Simulation summary

- bare Ru(0001), reaction Ru(tmm)(CO)3 → Ru(tmm)(CO)2* + CO* (Ru(tmm)(CO)3 = tricarbonyl(trimethylenemethane)ruthenium) at a full inhibitor layer of benzenethiol (bound by PhSH → C6H5* + S* + ½ H2; 1.9 per nm²), less one molecule per cell,, 1.57 nm² cell, gas at 10 Pa: transition-state theory on rev-vdW-DF2//r²SCAN+rVV10 (remark: not checked against measurements; from a constrained structure, not a true saddle; the product can fall back, so it assumes a further step that takes 1 s; with estimated vibrations) log10 of the net rate per site in s⁻¹, ignoring competing reactions (150 °C) 1.8, log10 of the net rate per site in s⁻¹, ignoring competing reactions (250 °C) 1.5, log10 of the net rate per site in s⁻¹, ignoring competing reactions (350 °C) 1.2
- amorphous SiO2 with 4.1 OH per nm², reaction O-H* + Hf(NMe2)4 → O-Hf(NMe2)3* + HNMe2 (Hf(NMe2)4 = tetrakis(dimethylamido)hafnium) at a full inhibitor layer of 1,3-dimethylimidazol-2-ylidene (bound by IMe + H* → C5H9N2*; 0.7 per nm²), 1.45 nm² cell, gas at 10 Pa: transition-state theory on r²SCAN+rVV10 (remark: not checked against measurements; from a constrained structure, not a true saddle; one patch of a glass that a learned potential made; the slab has a lower form; with estimated vibrations) log10 of the net rate per site in s⁻¹, ignoring competing reactions (150 °C) 3.7, log10 of the net rate per site in s⁻¹, ignoring competing reactions (250 °C) 2.2, log10 of the net rate per site in s⁻¹, ignoring competing reactions (350 °C) 1.0
- a-Si3N4 with 4.3 NH2/nm² and 4.3 NH/nm², reaction [C4H7O2]* + MoCl5 → Cl* + [C4H7O2]MoCl4 at a full inhibitor layer of butanoic acid (bound by nPrCOOH + NH2* → C4H7O2* + NH3; 4.3 per nm²), less one molecule per cell,, 10 Pa gas pressure, 1.16 nm² cell: transition-state theory on r²SCAN+rVV10 (remark: not checked against measurements; an unconfirmed saddle; its edge-sharing tetrahedra may be unusually reactive; one patch of a glass that a learned potential made; the separated products may be too high; the slab has a lower form; with estimated vibrations) log10 of the net rate per site in s⁻¹, ignoring competing reactions (250 °C) -13.7, log10 of the net rate per site in s⁻¹, ignoring competing reactions (400 °C) -11.1, log10 of the net rate per site in s⁻¹, ignoring competing reactions (550 °C) -9.4